Computed values

When titanium monosilicide (TiSi) [Cmmm] is calculated with AM05, the electronic density of states near the Fermi level (within about 0.2 eV) is 0.598 states/eV per atom. When the (001) surface of Ti6GaAl5 [C2/m] (11.8 Å film) is calculated with PW91, the electronic density of states near the Fermi level (within about 0.2 eV) is 0.880 states/eV per atom. When the (001) rock-salt titanium mononitride surface (film thickness 6.3 Å) is calculated with PBEsol, the electronic density of states near the Fermi level (within about 0.2 eV) is 0.400 states/eV per atom. We ran PBEsol on a slab cut parallel to the (001) plane of nickel monogermanide (NiGe) (t ≈ 9 Å, outermost Ge atoms replaced with Al) (remark: doubtful) and found that its electronic density of states near the Fermi level (within about 0.2 eV) is 0.459 states/eV per atom.